Calculated properties

Compound  Symmetry  System  Functional  Remark  Result  experimental value
Zn3GeTe2F6  C2  -  HSE06  -  lattice constant a 13.14 Å; lattice constant b 7.060 Å; lattice constant c 4.580 Å  -
LaAuAs  P3m1  -  r2SCAN  doubtful: it includes the strain energy of another functional's geometry  energy of formation -1.13 eV/atom  -
CdMn2Br6  -  2D form  HSE06  -  ionization energy 7.47 eV  -
Li2SO4  Cmcm  neutral S-site vacancy, 42 atoms per supercell  HISS  -  calculated widest gap near the Fermi level 6.710 eV; calculated gap between filled and empty levels 6.710 eV  -
La5Lu3Si8O28  P1  -  PBEsol  -  transverse speed of sound in a polycrystal 2.809 km/s; elastic Debye temperature 401.4 K  -
TaNbCrFe(110) surface  P4mm  t_film = 8.6 Å  HSE06  -  calculated band gap 0.00 eV  -
ordered ZrCuGe0.5Si0.5P  P-4m2  neutral Zr interstitial, 32-atom simulation cell, with respect to the elemental phases  vdW-DF2  doubtful: it includes the strain energy of another functional's geometry  defect formation energy 6.65 eV  -
Ca2PtAu(010) surface  Amm2  t_film = 7.8 Å  LDA  -  density of states within about 0.2 eV of the Fermi level 0.426 states/eV per atom  -
Cs5HBr4  Fmmm  Se atom occupying a Br lattice site (site 2 of 2), sublattice concentration 1/12  HSE06  doubtful: the cells may differ in a second way, such as a distortion that only some of them made, so their differences needn't come from the stated change  calculated widest gap near the Fermi level 2.758 eV  -
SiSe2  P2_1/c  -  HSE06  doubtful: it includes the strain energy of another functional's geometry  energy of formation -0.52 eV/atom  SiSe2 (phase not stated): formation enthalpy -177.6 kJ/mol (single crystal, 298.15 K, fluorine combustion calorimetry)
La4NS3Cl3  P6_3mc  -  B3PW91  -  calculated widest gap near the Fermi level 4.449 eV; calculated gap between filled and empty levels 4.449 eV  -
MoAl  Fd-3m  -  HSE06  doubtful  mean Fermi velocity 5.755 10⁵ m/s  -
SrNi2Ga2  -  thin film exposing the (001) face, about 9 Å thick, orientation given in the ordered crystal's axes, with rhodium in place of the outermost nickel  SG4  doubtful  density of states within about 0.2 eV of the Fermi level 0.629 states/eV per atom  -
fluorite-type PtAl2  Fm-3m  Ge substituting for Pt, 1 in 16  r2SCAN  -  lattice constant a 5.912 Å; mean distance from the doped site to its 8 nearest neighbours 2.653 Å; change in volume per atom 0.402 %  -
Au5In  P2/m  (110) surface, 11.4 Å film  r2SCAN  doubtful: the cells may differ in a second way, such as a distortion that only some of them made, so their differences needn't come from the stated change  mean distance to the nearest neighbour 2.806 Å; distance between the film's outermost nuclei 9.858 Å; shortest distance between two atoms 2.752 Å  -
K5AuI4(001) surface  I4/mmm  t_film = 17.3 Å  r2SCAN  -  calculated smallest direct gap 3.445 eV  -
La2RhAs2  P63/mmc  (11-20) surface, 8.5 Å film  HSE12  doubtful: it includes the strain energy of another functional's geometry  surface energy 1.18 J/m2  -
cubic CsK2Sb  -  As atom occupying a Sb lattice site, sublattice concentration 1/8  HSE06  -  substitution energy 0.57 eV  -
In3Se4  R-3m  Ca substituting for In (3-fold site), 1 in 12  r2SCAN+D3(BJ)  -  lattice constant a 4.011 Å; lattice constant c 38.50 Å; mean distance from the doped site to its 3 nearest neighbours 2.809 Å; change in volume per atom 1.425 %  -
Rb2VF2Cl4(110) surface  C2/m  t_film = 22.4 Å  HSE06  -  net moment 0.11 μB/atom  -
AgSnF6  P-1  neutral F-site vacancy (site 3 of 3), 32 atoms per supercell  BEEF-vdW  -  density of states within about 0.4 eV of the Fermi level 0.462 states/eV per atom  -
PdAuSb2  P-3m1  (10-10) surface, 7.4 Å film  r2SCAN  -  surface energy 0.52 J/m2  -
LaCN2Cl  P2_1/m  -  AM05  -  energy of formation -1.40 eV/atom  -
CeCo4B4-type YRh4B4  -  C atom occupying a B lattice site, sublattice concentration 1/16  r2SCAN  -  density of states within about 0.4 eV of the Fermi level 0.376 states/eV per atom  -
RaMgPH  P3m1  -  HSE06  -  mean electron mass 0.34 m_e  -
Pt3S2Se4  -  2D form  SCAN  -  electron affinity 4.32 eV  -
In2BPAs2(100) surface  Imm2  t_film = 7.6 Å  SevenNet-0 (machine-learned potential)  -  surface energy 0.24 J/m2  -
Ir2RhAl8(001) surface  Immm  t_film = 17.1 Å  r2SCAN+SOC  -  density of states within about 0.2 eV of the Fermi level 0.304 states/eV per atom  -
ZrTa3Ir4Si4  Pm  Mo atom occupying a Ta lattice site (next to 6 Ir, 5 Si and 4 Ta), sublattice concentration 1/6  r2SCAN  -  substitution energy 0.84 eV  -
ZrIr2  I41/amd  (001) surface, 12.3 Å film  HSE06  -  work function 4.59 eV  -
α-Zn3P2  P42/nmc  Mo substituting for Zn (site 3 of 3), 1 in 24  PBEsol  -  substitution energy 1.76 eV  -
ZrSe2I2  C2/m  2D form, 1-layer-thick film  rVV10  -  energy of formation -0.99 eV/atom  -